| Compound | Symmetry | Case | Method | Remark | Result |
|---|---|---|---|---|---|
| complexation of aqueous Hf(C2H5NO2)(OH)4(H2O) by C2H5NO2 to form Hf(C2H4NO2)2(OH)2(H2O) plus 2 H2O | - | ligand, in any protonation state: glycinate | r2SCAN-D4/SMD//B3LYP-D4 with 12 explicit outer waters | not checked against measurements, and ωB97M-V/SMD's mean absolute error on binding constants is 1.8 log units | logarithmic equilibrium constant log K at 25 °C 1.7 |
| rutile GeO2 | P42/mnm | interstitial Al, in the lowest form on its migration path | DFT-HSE06 | not checked against measurements | lowest principal value of the defect elastic dipole, q = +3, Fermi energy at the valence-band maximum (expansion positive) 8.7 eV; intermediate principal value of the force dipole tensor (elastic dipole, positive for dilation of the crystal) in the +3 charge state, E_F at the valence band top 20.1 eV; highest principal component of the elastic dipole tensor, P_max (charge state +3, Fermi level at the valence band maximum, positive for expansion of the host) 35.4 eV |
| TaF2(OH) + F⁺ + 2e⁻ channel in the electron ionization of gas-phase TaF3(OH) | - | - | CCSD(T)//ωB97X-D3(BJ) | not checked against measurements | minimum energy thermochemically required for the reaction at 0 K 22.97 eV |
| bare (0001) face of alpha-phase Al2O3 | - | ligand transfer O* + SiF4 → O-SiF3* + F*, which hands F to a top Al atom (originally bonded to 3 O), 1.37 nm² surface cell | transition-state theory on r2SCAN+rVV10 | not checked against measurements; the saddle may be that of another motion | log10 k_ads→TS (s⁻¹) at 150 °C, adsorbed state as reactant 7.7; log10 k_ads→TS (s⁻¹) at 250 °C, adsorbed state as reactant 8.7; log10 k_ads→TS (s⁻¹) at 350 °C, adsorbed state as reactant 9.4 |
| amorphous InGaZnO4 of low density (4.75 g/cm³) | - | In atom (neighbours O at 2.04, 2.07, 2.14, 2.16 and 2.30 Å; nearest metal Ga at 2.99 Å; 3.68 Å from the defect) at an O vacancy holding one H (charge 0; as H on metal; the missing O was bonded to 2 In and 1 Ga; nearest metals Ga at 1.7 Å, In at 2.7 Å, Zn at 3.3 Å, Ga at 3.3 Å and In at 3.4 Å) | LAK on r2SCAN geometries | not checked against measurements; a learned potential made the glass; the isotropic part lacks core polarization | isotropic hyperfine constant A_iso of ¹¹⁵In 56.5 MHz; principal hyperfine parameter A_ii of ¹¹⁵In (smallest in magnitude) 55.0 MHz; principal hyperfine parameter A_ii of ¹¹⁵In (second largest in magnitude) 55.6 MHz; ¹¹⁵In A-tensor principal value (largest by absolute value) 59.0 MHz |
| CoSi2 | Fm-3m | free-standing 0.71 nm thick (100) film, 5 atomic planes, top and bottom surfaces terminated by silicon | DFT-r2SCAN | - | N(E_F) 0.369 states/(eV atom) |
| pair of neutral Cr and Te atoms in vacuum | - | lowest-lying state found, unrestricted orbitals | scalar-relativistic r2SCAN | - | ⟨S²⟩ at 2.2 Å 6.47 |
| In-Ga-O in the amorphous phase (In:Ga at. ratio 3:1) | - | In atom (bonded to 5 O; to 6 O without the defect; 3.42 Å from the defect) at interstitial H (charge -1; as a hydroxyl; nearest metals Ga at 2.5 Å, In at 2.6 Å, In at 2.9 Å, Ga at 3.0 Å and In at 3.1 Å) | DFT-r2SCAN | such values missed their lab check, which had only other elements; a learned potential made the glass; metals trap two of the electrons, and in HSE06 such forms are almost never as stable as charge +1 | indium-115 quadrupolar coupling C_Q -232 MHz; electric field gradient asymmetry parameter 0.36 |
| bare W(110) slab | - | F atom (bonded to 2 W of the surface) of reacted SF6 (split into FS (on W) and 5 × F (on W)), θ = 0.88 nm⁻² | RPBE ΔSCF on r2SCAN+rVV10 geometries | not checked against measurements; other products may be lower | F 1s binding energy shift relative to F bonded to S in gas-phase SF6 (work function of the adsorbate-free surface added) -5.46 eV |
| the aqueous equilibrium [Co(H2O)6]²⁺ + C4H4O6²⁻ ⇌ [Co(C4H4O6)(H2O)3] + 3 H2O | - | ligand, in any protonation state: L-tartrate | ωB97M-V/SMD//B3LYP-D4 with 12 explicit outer waters | this method missed its lab check; the method's mean absolute error on like measurements is 1.8 log units | common logarithm of the equilibrium binding constant at 25 °C 5.5; standard Gibbs free energy of reaction at 25 °C -31.2 kJ/mol |
| amorphous oxide with a metal composition of In:Ga:Zn = 2:1:1 | - | O atom (bonded to 2 In and 1 Ga; to 2 In, 1 Ga and 1 Zn without the defect; 3.15 Å from the defect) at interstitial H (charge -1; as a hydroxyl; nearest metals In at 2.6 Å, In at 2.7 Å, Zn at 2.8 Å, Ga at 2.8 Å and Zn at 3.2 Å) | HSE06 on r2SCAN geometries | such values missed their lab check; a learned potential made the glass; it may ionize in a larger cell; metals trap two of the electrons, and in HSE06 such forms are almost never as stable as charge +1; the sign means little, as η is near 1 | ¹⁷O NMR quadrupolar coupling parameter C_Q -4.40 MHz |
| 4H-SiC(0001):H (one Si–H bond per topmost Si) | - | reaction Mo(CO)6 → Mo(CO)5* + CO, 0.98 nm² supercell | r2SCAN+rVV10 | on the hexagonally stacked one of this polytype's two terraces; the saddle may be that of another motion | q_Bader of the reacting Si atom at the transition state 2.87 e; q_Bader of the reacting H atom at the transition state -0.70 e; q_Bader of the reacting Mo atom at the transition state 1.37 e; q_Bader of the reacting C atom at the transition state 1.17 e |
| amorphous Si3N4 film surface with NH2 and NH site densities of 4.3 and 4.3 nm⁻², respectively | - | reaction Ru(dmbd)(CO)3 → RuC9H10O3(NH2)* (in which the surface's Si-N bond parts, with what it took from the surface in brackets; Ru(dmbd)(CO)3 = tricarbonyl(2,3-dimethylbutadiene)ruthenium), 1.16 nm² supercell | r2SCAN+rVV10 | its edge-sharing tetrahedra may be unusually reactive; one patch of a glass that a learned potential made; the slab has a lower form | length of the new O-Si bond in the product 1.68 Å; length of the new C-N bond in the product 1.33 Å |
| amorphous HfO2 with 6.7×10¹⁴ OH/cm² | - | tetrakis(dimethylamido)titanium adsorbed, at a gas pressure of 10 Pa, in a 1.19 nm² simulation cell | transition-state theory on rev-vdW-DF2//r2SCAN+rVV10 | not checked against measurements; includes a rearrangement of the surface; one patch of a glass that a learned potential made | log10 of the equilibrium site occupancy (fraction of sites) by the intact molecule at 250 °C, neglecting reactions -5.9 |
| oxidation of the Si-Si bond in the silicon cluster model Si(SiH3)(OH)2-SiH3 by H2O2 in aqueous solution | - | 1 M etchant, 3 extra explicit solvent waters, competing path to the lowest found, oxidation in multiple steps | DLPNO-CCSD(T)/CBS//B3LYP-D4 plus ωB97M-V/SMD solvation | this method missed its lab check | ΔG‡ at 25 °C (maximum rise in G from the reactants or any prior minimum) 99.4 kJ/mol |
| pair of neutral B and Cs atoms in vacuum | - | lowest-lying state found, central collision (b = 0), energy in the centre-of-mass frame | scalar-relativistic MP2 | not checked against measurements; the basis may hold a barely bound electron too tightly | r_min(E = 1000 eV) 0.416 Å |
| parallel bilayer of ZrSe2 midway between AbC AbC and AbC BcA stacking | - | bottom-up stacking notation, uppercase anions | optB86b-vdW | not checked against measurements; sensitive to the choice of valence shells | bilayer energy minus that of the AbC AbC stacking sequence 34.65 meV per unit cell; perpendicular distance between facing atomic planes of neighbouring layers 3.156 Å |
| amorphous oxide with a metal composition of In:Ga:Zn = 4:2:3 | - | In atom (bonded to 5 O; 3.17 Å from the defect) at interstitial H (charge +1; as a hydroxyl; nearest metals Zn at 2.3 Å, Zn at 2.4 Å, Zn at 2.8 Å, In at 2.9 Å and Zn at 2.9 Å) | LAK on r2SCAN geometries | such values missed their lab check, which had only other elements; a learned potential made the glass | indium-115 quadrupolar coupling C_Q 231 MHz |
| anatase TiO2 supercell of 12 formula units with 2 Ti replaced by Bi and 1 O vacancy | - | lowest in energy of the arrangements tried, relaxed to σ_ij = 0, P1 space group, ideal anatase frame with a ≤ b, one domain, fixed-strain response at 0 K | DFT (LDA) | the same calculation in r2SCAN+rVV10 missed its lab check; the anatase cell is partly reconstructed | avg. static dielectric constant κ 27.2; static k-value in the a direction 27.5; total (electronic + ionic) dielectric constant along b 29.6; c-axis static dielectric constant 24.6 |
| α-cristobalite-type SiO2(101) with 4.9 CH3/nm² attached to surface silicon atoms | - | O atom (in O3; bonded to 2 O) of reacted O3 (turned into CH3O3 (with CH3 from the slab, on Si)), θ = 0.61 nm⁻² | r2SCAN ΔSCF on r2SCAN+rVV10 geometries | its lab check passed, but had no case like this; other products may be lower; less sure, as electrons probably drifted into a level that the hole pulls down | O 1s binding energy (referenced to the vacuum level of the adsorbate-free surface, calibrated to one measured line) 540.01 eV; XPS chemical shift of O 1s from the substrate component 3.19 eV; final-state component of the O 1s CLS (referenced to the substrate line) -0.45 eV |
| otherwise H-covered Si(110) | - | reaction In(CH3)3(g) → In(CH3)2* + CH3* (dissociative adsorption) at two bonded surface atoms (bare Si and bare Si), 1.25 nm² cell | rev-vdW-DF2//r2SCAN+rVV10 | not checked against measurements | E_ads before reaction (negative = bound) -0.74 eV; reaction energy with the separated reactants as the zero of energy, to the product -2.98 eV |
| 2H-WS2 (P63/mmc) with V on 12.5% of the W sites (2.3×10²¹ cm⁻³) | - | bulk layered crystal, periodic array of neutral dopants, at the undoped r2SCAN+rVV10 lattice, no spin-orbit coupling | TASK on r2SCAN+rVV10 geometries | the same calculation in HSE06 missed its lab check | calculated energy gap change of the dopant-free host with an equal number of holes in a homogeneous neutralizing background 0.011 eV; optical effective mass m*_opt of the dopant-free host with as many holes and a uniform neutralizing background 0.839 m_0; unscreened free-carrier plasma energy of the dopant-free host under p-type jellium doping to the same carrier concentration 1.94 eV |
| pair of neutral Li atoms in vacuum | - | lowest-lying state found, unrestricted orbitals | scalar-relativistic PBE0 | unlike r2SCAN's | number of spin-up minus spin-down electrons with the atoms 0.5 Å apart 0.00; number of spin-up minus spin-down electrons with the atoms 1.3 Å apart 0.00 |
| gaseous CoCl(NH2) | - | name: amidochlorocobalt | ωB97M-V//ωB97X-D3(BJ) | - | 2S+1 (ground state) 4 |